DFT results

Ra2TeSe2 (space group I4/mmm) | r2SCAN+rVV10 | VB1–VB2 splitting 0.00 eV
trigonal SrHfP2O8 (space group P-3) | r2SCAN | shear modulus of elasticity 33.0 GPa | Young's modulus (Y) 76.4 GPa | Poisson coefficient 0.16 | volumetric mass density 4.60 g/cm³ | incompressibility K 31.3 GPa | universal anisotropy 3.2
Zr4AlAs (space group P4/mcc) | r2SCAN | bulk resistivity times mean free path along the axis where the product is largest 24.0 ×10⁻¹⁶ Ω m²
hexagonal Al3Ni2CoHf3 (space group P-62m) | r2SCAN | ε″ (interband, 0.5 eV) 41 | ε″ (interband, 0.75 eV) 29 | ε″ (interband, 1 eV) 17 | ε″ (interband, 1.25 eV) 20 | ε″ (interband, 1.5 eV) 25 | ε″ (interband, 2 eV) 31